Relaxed structures from a DFT study of Cd on Zn's site at the Te core of the 30° Shockley partial in ZnTe (F-43m)

They can include metastable forms and reference structures, such as a clean host or a free molecule. Learned potentials proposed many of the starting structures, and made any amorphous part.

Carriers that the clean core traps (288 Te and 288 Zn atoms, charge +1, net moment 1 μB), relaxed in r2SCAN:
576
Lattice="23.1802 -21.2111 1.0321 21.8721 21.2111 -1.1864 0 0 17.2967" pbc="T T T"
Te 11.877 10.114 -0.563
Zn 14.385 10.989 -0.451
Zn 29.388 11.061 -0.527
Te 29.385 13.685 -0.488
Te 16.927 6.587 -0.389
Zn 26.926 7.524 -0.41
Te 19.41 10.126 -0.38
Te 26.906 10.157 -0.43
Zn 21.907 11.016 -0.375
Te 14.414 13.659 -0.443
Te 21.921 13.665 -0.351
Zn 16.927 14.532 -0.365
Zn 24.418 14.562 -0.381
Zn 24.517 3.978 -0.264
Te 24.452 6.618 -0.347
Zn 19.424 7.473 -0.35
Te 24.46 17.207 -0.306
Zn 19.505 18.091 -0.261
Te 27.238 -0.455 -0.054
Zn 14.716 0.374 -0.057
Zn 22.23 0.439 -0.072
Zn 29.669 0.504 -0.071
Zn 19.901 -3.097 0.102
Te 17.425 -3.984 0.162
Zn 27.431 -3.107 0.151
Te 30.056 -7.493 0.288
Te 32.582 -3.915 0.279
Zn 12.458 -3.115 0.347
Te 15.007 -7.516 0.351
Zn 32.565 -6.611 0.376
Zn 10.009 -6.653 0.583
Te 9.99 -4.041 0.645
Te 40.166 -4.019 0.744
Zn 35.122 -3.141 0.651
Zn 5.088 -3.1 0.821
Te 35.363 -0.451 0.947
Te 42.826 -0.461 0.909
Te 5.189 -0.449 0.966
Zn 2.735 0.465 1.039
Zn 40.365 0.453 0.96
Te 40.554 3.096 1.178
Zn 5.514 3.978 1.291
Zn 35.691 4.1 1.331
Te 35.677 6.709 1.403
Zn 33.168 0.732 1.536
Zn 8.105 7.47 1.486
Te 10.692 2.988 1.576
Te 33.181 3.289 1.596
Zn 30.653 7.583 1.61
Te 30.65 10.2 1.62
Zn 13.177 3.914 1.724
Te 13.154 6.58 1.675
Te 28.192 6.648 1.747
Te 15.65 10.122 1.722
Zn 25.652 11.037 1.74
Zn 28.15 14.573 1.691
Zn 28.226 4.018 1.823
Te 20.698 6.605 1.822
Zn 15.656 7.46 1.76
Zn 23.185 7.496 1.812
Te 23.163 10.14 1.785
Zn 18.153 11.002 1.778
Te 18.175 13.659 1.798
Te 25.657 13.677 1.77
Zn 20.679 14.548 1.817
Te 18.281 3.072 1.877
Te 25.782 3.085 1.907
Zn 20.765 3.958 1.903
Te 20.732 17.199 1.891
Zn 23.238 18.106 1.871
Zn 11.168 0.345 2.035
Te 16.018 -0.47 2.127
Te 23.5 -0.453 2.105
Te 30.968 -0.441 2.118
Zn 18.481 0.431 2.081
Zn 25.964 0.448 2.087
Te 26.157 -18.102 2.287
Zn 21.189 -17.209 2.312
Te 21.172 -3.977 2.273
Te 28.733 -3.971 2.34
Zn 16.164 -3.106 2.323
Zn 23.656 -3.099 2.264
Te 21.252 -14.565 2.39
Te 28.755 -14.576 2.409
Zn 23.759 -13.679 2.375
Te 23.776 -11.029 2.397
Zn 26.282 -10.157 2.419
Zn 18.784 -10.139 2.43
Te 18.751 -7.501 2.407
Te 26.27 -7.499 2.382
Zn 21.24 -6.621 2.361
Zn 28.775 -6.64 2.436
Zn 31.241 -3.119 2.39
Zn 16.309 -13.646 2.475
Te 31.301 -11.067 2.508
Te 16.289 -11.019 2.51
Zn 13.753 -6.654 2.527
Te 13.71 -4.032 2.479
Zn 33.808 -10.193 2.613
Te 33.823 -7.51 2.562
Zn 11.279 -10.152 2.675
Te 11.266 -7.533 2.717
Zn 36.343 -6.673 2.746
Te 36.395 -3.999 2.815
Zn 8.795 -3.11 2.849
Zn 38.932 -3.13 2.911
Te 6.301 -4.005 2.958
Te 8.851 -0.482 3.053
Te 39.095 -0.466 3.106
Zn 6.429 0.493 3.128
Zn 36.666 0.505 3.133
Zn 44.08 0.455 3.086
Te 1.491 -0.449 3.191
Zn 39.356 4.016 3.355
Te 6.777 3.114 3.456
Te 36.85 3.126 3.465
Zn 9.36 3.94 3.643
Zn 34.428 7.579 3.588
Te 9.352 6.6 3.673
Zn 31.886 4.129 3.778
Te 31.924 6.732 3.756
Zn 11.874 7.446 3.818
Te 11.882 10.125 3.765
Zn 29.389 11.065 3.797
Te 29.389 13.689 3.837
Te 14.51 3.057 3.934
Te 16.934 6.599 3.939
Zn 26.926 7.524 3.913
Te 19.412 10.131 3.944
Te 26.907 10.158 3.894
Zn 14.389 10.994 3.876
Zn 21.908 11.019 3.949
Te 14.416 13.662 3.883
Zn 24.419 14.565 3.942
Te 29.489 3.123 3.991
Zn 17 3.947 4.023
Te 24.452 6.618 3.976
Zn 19.43 7.48 3.977
Te 21.921 13.667 3.973
Zn 16.929 14.534 3.961
Te 24.46 17.209 4.017
Te 22.046 3.079 4.081
Zn 24.515 3.978 4.059
Zn 19.505 18.091 4.064
Zn 22.228 0.439 4.247
Te 12.362 -0.5 4.339
Te 19.759 -0.454 4.258
Te 27.238 -0.454 4.27
Zn 14.8 0.438 4.294
Zn 29.669 0.505 4.254
Te 24.937 -3.976 4.443
Zn 19.903 -3.096 4.425
Te 22.408 -18.109 4.465
Zn 24.925 -17.212 4.458
Te 24.999 -14.562 4.534
Te 22.502 -7.5 4.528
Zn 24.998 -6.628 4.533
Te 17.429 -3.987 4.487
Zn 27.43 -3.106 4.475
Te 17.522 -14.559 4.623
Zn 20.023 -13.671 4.56
Zn 27.517 -13.695 4.574
Te 20.026 -11.028 4.587
Te 27.539 -11.034 4.587
Zn 22.525 -10.148 4.558
Te 30.058 -7.503 4.614
Zn 17.492 -6.625 4.571
Te 32.582 -3.917 4.603
Zn 12.453 -3.118 4.633
Zn 30.056 -10.181 4.665
Zn 15.038 -10.148 4.686
Te 15.011 -7.522 4.679
Zn 32.564 -6.613 4.7
Te 12.538 -11.014 4.82
Zn 10.018 -6.661 4.902
Te 10.003 -4.044 4.972
Zn 35.122 -3.142 4.974
Te 40.166 -4.018 5.069
Zn 5.088 -3.095 5.139
Te 42.823 -0.461 5.235
Te 35.364 -0.452 5.271
Te 5.203 -0.446 5.28
Zn 40.362 0.453 5.285
Zn 10.06 0.343 5.374
Zn 2.747 0.462 5.364
Te 40.552 3.096 5.502
Zn 5.528 3.974 5.628
Zn 35.692 4.099 5.655
Te 35.678 6.708 5.727
Te 10.585 2.981 5.806
Zn 8.114 7.452 5.847
Zn 33.169 0.731 5.861
Te 33.182 3.289 5.921
Zn 30.653 7.585 5.933
Te 30.651 10.203 5.944
Zn 13.14 3.831 6.048
Te 13.127 6.526 5.999
Te 15.641 10.104 6.047
Zn 28.142 14.568 6.016
Zn 28.225 4.019 6.146
Te 20.702 6.607 6.146
Te 28.192 6.649 6.071
Zn 15.63 7.435 6.086
Zn 23.188 7.496 6.136
Te 23.162 10.14 6.109
Zn 18.145 10.993 6.103
Zn 25.651 11.034 6.064
Te 18.172 13.652 6.122
Te 25.652 13.672 6.093
Zn 20.677 14.544 6.141
Te 18.292 3.073 6.207
Te 25.781 3.086 6.231
Zn 20.773 3.961 6.23
Te 20.732 17.197 6.216
Zn 23.239 18.105 6.195
Te 23.497 -0.452 6.428
Te 30.969 -0.441 6.442
Zn 18.505 0.433 6.408
Zn 25.961 0.448 6.41
Te 16.05 -0.466 6.462
Te 26.165 -18.103 6.612
Zn 21.186 -17.208 6.636
Te 21.172 -3.976 6.598
Zn 16.157 -3.107 6.64
Zn 23.656 -3.098 6.588
Te 21.251 -14.564 6.713
Te 28.76 -14.58 6.742
Zn 23.757 -13.678 6.698
Te 23.775 -11.028 6.72
Zn 26.28 -10.155 6.741
Te 18.751 -7.5 6.733
Te 26.27 -7.498 6.705
Zn 21.24 -6.621 6.685
Te 28.733 -3.969 6.662
Zn 31.241 -3.12 6.713
Zn 16.31 -13.647 6.801
Te 31.304 -11.078 6.846
Te 16.291 -11.021 6.836
Zn 18.785 -10.138 6.755
Zn 13.752 -6.635 6.843
Zn 28.774 -6.637 6.756
Te 13.699 -4.015 6.796
Zn 33.806 -10.19 6.94
Te 33.822 -7.508 6.887
Zn 11.279 -10.145 7
Te 11.266 -7.525 7.046
Zn 36.342 -6.672 7.071
Te 36.395 -3.998 7.14
Zn 8.767 -3.099 7.143
Zn 38.932 -3.13 7.235
Te 6.285 -4.016 7.28
Te 39.096 -0.466 7.432
Zn 44.081 0.454 7.408
Te 1.492 -0.45 7.512
Te 8.882 -0.533 7.48
Zn 6.477 0.41 7.463
Zn 36.666 0.505 7.458
Zn 39.356 4.016 7.68
Te 6.766 3.061 7.792
Te 36.85 3.126 7.79
Zn 34.428 7.578 7.91
Zn 9.352 3.799 7.988
Te 9.363 6.512 8.016
Zn 31.885 4.13 8.102
Te 31.924 6.732 8.079
Zn 11.863 7.432 8.136
Te 11.877 10.113 8.085
Zn 29.389 11.064 8.121
Zn 26.927 7.525 8.238
Te 26.907 10.158 8.219
Zn 14.385 10.989 8.198
Te 14.414 13.659 8.206
Te 29.387 13.687 8.16
Te 14.489 3.02 8.259
Te 29.489 3.123 8.314
Zn 16.972 3.931 8.337
Te 16.928 6.588 8.26
Te 24.453 6.619 8.301
Zn 19.424 7.474 8.299
Te 19.41 10.127 8.268
Zn 21.907 11.017 8.273
Te 21.921 13.665 8.297
Zn 16.927 14.533 8.284
Zn 24.418 14.563 8.267
Te 24.46 17.207 8.343
Te 22.049 3.079 8.408
Zn 24.517 3.979 8.384
Zn 19.506 18.092 8.388
Te 12.32 -0.559 8.543
Te 19.765 -0.453 8.59
Te 27.237 -0.455 8.594
Zn 14.728 0.365 8.607
Zn 22.232 0.439 8.575
Zn 29.668 0.504 8.577
Zn 19.901 -3.096 8.75
Te 22.407 -18.109 8.787
Zn 24.923 -17.212 8.776
Te 17.426 -3.983 8.809
Te 24.937 -3.976 8.767
Zn 27.43 -3.107 8.799
Te 17.523 -14.56 8.949
Te 24.995 -14.561 8.856
Zn 20.024 -13.671 8.885
Zn 27.51 -13.688 8.895
Te 20.027 -11.029 8.912
Te 27.537 -11.028 8.91
Zn 22.526 -10.148 8.883
Te 22.502 -7.5 8.852
Te 30.056 -7.493 8.937
Zn 17.49 -6.62 8.896
Zn 24.999 -6.629 8.857
Te 32.582 -3.915 8.928
Zn 30.05 -10.166 8.984
Zn 15.037 -10.143 9.008
Te 15.008 -7.516 8.998
Zn 32.565 -6.611 9.024
Zn 12.466 -3.102 8.996
Te 12.539 -11.014 9.141
Zn 10.011 -6.645 9.231
Te 9.996 -4.035 9.289
Zn 35.122 -3.141 9.299
Te 40.167 -4.018 9.393
Zn 5.087 -3.097 9.468
Te 35.363 -0.451 9.596
Te 42.828 -0.461 9.56
Te 5.185 -0.447 9.613
Zn 40.366 0.452 9.61
Zn 2.734 0.464 9.689
Te 40.554 3.096 9.827
Zn 5.512 3.979 9.935
Zn 35.691 4.1 9.979
Te 35.677 6.709 10.051
Zn 8.104 7.471 10.133
Zn 33.168 0.731 10.185
Te 10.692 2.986 10.22
Te 33.181 3.289 10.245
Te 13.154 6.58 10.322
Zn 30.653 7.583 10.258
Te 30.65 10.201 10.268
Zn 28.151 14.575 10.338
Zn 13.177 3.913 10.367
Te 28.193 6.648 10.395
Zn 15.656 7.46 10.407
Te 15.65 10.122 10.371
Te 23.163 10.141 10.433
Zn 18.153 11.002 10.426
Zn 25.653 11.039 10.388
Te 18.175 13.659 10.446
Te 25.658 13.678 10.417
Te 18.284 3.073 10.525
Zn 28.226 4.019 10.471
Te 20.699 6.607 10.47
Zn 23.186 7.497 10.46
Zn 20.68 14.548 10.465
Te 20.734 17.2 10.54
Zn 23.24 18.106 10.52
Te 25.782 3.086 10.556
Zn 20.767 3.96 10.552
Zn 11.175 0.337 10.656
Zn 18.494 0.433 10.733
Zn 25.964 0.448 10.735
Te 16.037 -0.471 10.783
Te 23.501 -0.453 10.754
Te 30.968 -0.441 10.766
Te 26.155 -18.101 10.935
Te 21.172 -3.977 10.922
Zn 23.656 -3.098 10.912
Zn 21.189 -17.209 10.961
Te 21.252 -14.565 11.038
Zn 23.759 -13.679 11.024
Te 23.776 -11.029 11.045
Te 26.27 -7.499 11.03
Zn 21.24 -6.621 11.009
Te 28.733 -3.97 10.988
Zn 16.168 -3.106 10.973
Zn 31.24 -3.119 11.038
Te 28.754 -14.575 11.057
Zn 16.309 -13.645 11.124
Zn 26.282 -10.157 11.067
Zn 18.784 -10.138 11.079
Te 18.751 -7.501 11.055
Zn 28.775 -6.639 11.084
Te 13.715 -4.033 11.126
Te 31.301 -11.067 11.156
Te 16.289 -11.019 11.159
Te 33.823 -7.509 11.21
Zn 13.756 -6.654 11.175
Zn 11.28 -10.152 11.322
Zn 33.808 -10.193 11.261
Te 11.268 -7.534 11.364
Zn 36.343 -6.673 11.394
Te 36.395 -3.999 11.464
Zn 8.8 -3.109 11.491
Te 6.303 -4.003 11.604
Zn 38.932 -3.13 11.559
Te 8.858 -0.479 11.694
Zn 44.084 0.454 11.737
Te 39.095 -0.466 11.755
Te 1.497 -0.449 11.844
Zn 6.434 0.493 11.77
Zn 36.666 0.506 11.781
Zn 39.356 4.016 12.003
Te 6.777 3.114 12.101
Te 36.85 3.126 12.114
Zn 34.428 7.579 12.236
Zn 9.36 3.94 12.284
Te 9.352 6.6 12.32
Zn 31.886 4.13 12.427
Te 31.924 6.732 12.404
Te 11.882 10.126 12.412
Zn 29.389 11.065 12.445
Zn 11.874 7.446 12.464
Te 26.907 10.159 12.542
Zn 14.389 10.995 12.524
Te 14.416 13.663 12.531
Te 29.389 13.69 12.484
Te 14.511 3.058 12.58
Te 29.489 3.123 12.639
Te 16.934 6.599 12.587
Te 24.452 6.618 12.624
Zn 19.43 7.481 12.625
Zn 26.927 7.525 12.561
Te 19.413 10.132 12.593
Zn 21.909 11.02 12.598
Te 21.923 13.668 12.621
Zn 16.929 14.534 12.609
Zn 24.421 14.566 12.59
Te 22.046 3.079 12.73
Zn 17.001 3.948 12.669
Zn 24.515 3.978 12.707
Te 24.464 17.211 12.665
Zn 19.506 18.091 12.713
Te 19.764 -0.454 12.912
Te 27.238 -0.454 12.919
Zn 14.804 0.439 12.936
Zn 22.231 0.439 12.898
Zn 29.669 0.505 12.902
Te 12.369 -0.504 12.975
Te 22.409 -18.109 13.113
Zn 24.926 -17.212 13.106
Te 17.431 -3.988 13.137
Te 24.937 -3.975 13.091
Zn 19.905 -3.096 13.075
Zn 27.43 -3.105 13.123
Te 24.999 -14.563 13.183
Zn 20.023 -13.671 13.209
Zn 27.518 -13.695 13.222
Te 20.026 -11.028 13.236
Te 27.539 -11.034 13.236
Zn 22.525 -10.148 13.206
Te 22.501 -7.5 13.176
Zn 17.493 -6.625 13.22
Zn 24.998 -6.628 13.181
Te 17.522 -14.559 13.272
Zn 30.056 -10.181 13.313
Zn 15.038 -10.148 13.334
Te 15.011 -7.522 13.329
Te 30.058 -7.503 13.263
Zn 32.564 -6.613 13.348
Te 32.582 -3.917 13.252
Zn 12.457 -3.121 13.277
Te 12.538 -11.014 13.468
Zn 10.02 -6.665 13.547
Te 10.007 -4.048 13.614
Zn 35.121 -3.142 13.623
Te 40.167 -4.018 13.718
Zn 5.093 -3.095 13.786
Te 35.363 -0.452 13.919
Te 42.824 -0.461 13.884
Te 5.223 -0.445 13.935
Zn 40.363 0.453 13.933
Zn 10.075 0.355 13.997
Zn 2.76 0.461 14.016
Te 40.553 3.096 14.15
Zn 5.53 3.973 14.273
Zn 35.692 4.099 14.303
Te 35.678 6.708 14.376
Zn 33.169 0.731 14.509
Te 10.586 2.985 14.451
Zn 8.115 7.452 14.494
Te 33.182 3.289 14.569
Te 13.127 6.528 14.646
Zn 30.653 7.585 14.582
Te 30.65 10.203 14.592
Zn 13.141 3.834 14.691
Te 28.192 6.649 14.719
Zn 15.63 7.435 14.733
Te 15.641 10.104 14.695
Zn 25.651 11.034 14.713
Te 25.653 13.672 14.741
Zn 28.144 14.566 14.664
Zn 28.225 4.019 14.795
Te 20.702 6.607 14.795
Zn 23.188 7.496 14.784
Te 23.163 10.14 14.757
Zn 18.145 10.993 14.751
Te 18.173 13.652 14.771
Zn 20.678 14.544 14.789
Zn 23.241 18.104 14.843
Te 18.291 3.073 14.855
Te 25.781 3.086 14.88
Zn 20.772 3.961 14.879
Te 20.734 17.197 14.864
Te 16.045 -0.467 15.11
Te 23.499 -0.453 15.079
Te 30.969 -0.441 15.091
Zn 18.503 0.433 15.058
Zn 25.962 0.448 15.06
Te 21.173 -3.977 15.248
Zn 23.657 -3.098 15.237
Te 26.168 -18.103 15.261
Zn 21.186 -17.208 15.284
Zn 23.757 -13.678 15.346
Zn 21.241 -6.621 15.334
Te 28.733 -3.969 15.311
Zn 16.157 -3.109 15.289
Te 21.251 -14.564 15.361
Te 28.761 -14.581 15.391
Zn 16.31 -13.647 15.449
Te 23.775 -11.028 15.368
Zn 26.28 -10.155 15.389
Zn 18.785 -10.139 15.404
Te 18.751 -7.501 15.382
Te 26.27 -7.498 15.353
Zn 28.775 -6.638 15.404
Te 13.698 -4.015 15.445
Zn 31.241 -3.12 15.362
Te 31.304 -11.078 15.494
Te 16.291 -11.021 15.485
Te 33.822 -7.508 15.535
Zn 13.752 -6.636 15.493
Zn 33.806 -10.19 15.588
Zn 11.279 -10.146 15.648
Te 11.266 -7.526 15.694
Zn 36.342 -6.672 15.719
Te 36.394 -3.998 15.788
Zn 8.775 -3.118 15.787
Te 6.288 -4.016 15.929
Zn 38.931 -3.13 15.883
Te 8.902 -0.544 16.1
Te 39.095 -0.466 16.079
Zn 6.486 0.419 16.129
Zn 36.665 0.506 16.106
Zn 44.082 0.455 16.056
Te 1.496 -0.451 16.159
Zn 39.356 4.015 16.328
Te 6.771 3.064 16.441
Te 36.85 3.126 16.438
Zn 9.358 3.802 16.637
Zn 34.428 7.579 16.559
Te 9.365 6.513 16.664
Te 31.924 6.733 16.728
Zn 31.885 4.13 16.75
Zn 11.864 7.433 16.784
Te 14.483 3.024 16.906
Te 29.489 3.123 16.963
Zn 16.972 3.93 16.985
Te 22.048 3.079 17.056
Te 12.296 -0.564 17.212
Te 19.762 -0.454 17.239
Te 22.408 -18.109 17.435
Zn 24.925 -17.212 17.424
Te 24.938 -3.976 17.416
Te 24.996 -14.562 17.504
Zn 20.024 -13.672 17.533
Zn 27.511 -13.688 17.543
Zn 22.526 -10.148 17.531
Te 22.503 -7.501 17.5
Zn 17.49 -6.621 17.545
Zn 24.999 -6.629 17.505
Te 17.523 -14.56 17.597
Te 20.027 -11.029 17.56
Te 27.537 -11.029 17.558
Zn 30.051 -10.166 17.632
Zn 15.037 -10.143 17.656
Te 12.539 -11.014 17.79
